Computed values

TASK on r2SCAN geometries predicts that F-43m BP with [S_P] = 2.7×10²¹ cm⁻³ (6.25% of P sites) (regularly spaced neutral dopants, constrained to the pristine r2SCAN cell, no SO coupling) (remark: not checked against measurements) has a calculated forbidden energy gap of the dopant-free host of 1.479 eV. r2SCAN gives SiGe (F-43m) with Be on 3.12% of the Ge sites (7.3×10²⁰ cm⁻³) (ordered alloy, periodic array of neutral dopants, at the undoped r2SCAN lattice, no spin-orbit coupling) (remark: not checked against measurements) a calculated forbidden energy gap of the dopant-free host of 0.774 eV. TASK on r2SCAN geometries gives the Fd-3m germanium host with cadmium impurities at 3.12% occupancy of the Ge site (1.4×10²¹ cm⁻³) (periodic neutral impurities, r2SCAN lattice of the undoped host, spin-orbit coupling neglected, conduction band minimum taken at the L point) (remark: not checked against measurements; the band edge that is followed isn't the host's outermost in this method) a calculated forbidden energy gap of the dopant-free host of 0.785 eV. HSE06 on r2SCAN geometries gives rhombohedral InGaZnO4 (R3m) with P substituting for 11.1% of the Ga (1.4×10²¹ dopants per cm³) (gallium and zinc occupying different crystal layers, neutral dopant superlattice, r2SCAN cell parameters of the undoped host, site symmetry m (Cs), SOC excluded) (remark: not checked against measurements) a calculated forbidden energy gap of the dopant-free host of 2.995 eV.